According to PBEsol0, PbGeO4 (Cmmm) (at the lattice parameters of TiGeO4) has a theoretical minimum direct energy gap of 3.190 eV.